rev-vdW-DF2 predicts that W(CO)₅ adspecies on the Si termination of tetragonal WSi₂(112) has a d_min(W–Si), adsorbate W to surface Si of 2.50 Å, a shortest W_ads–W_surf distance of 3.13 Å, a d_min(C–Si), adsorbate C to surface Si of 1.86 Å, a d_min(C–W), adsorbate C to surface W of 2.38 Å, a d_min(O–Si), adsorbate O to surface Si of 1.67 Å and a max. W-C bond length (adsorbate) of 2.18 Å.